crystal	space group	case	functional	ground-state Bader charge of Hf [e]	change in Hf Bader charge relative to the perfect crystal [e]
hafnium zirconate	Pc, #7	Sr–H complex (Sr_Hf–Hᵢ), polar orthorhombic phase, Hf and Zr in alternate (001) planes, charge -3, atom: Hf with 1 H at 2.06 Å and 7 O at 2.10 to 2.35 Å, 2.1 Å from the defect	r2SCAN meta-GGA	2.59	-0.07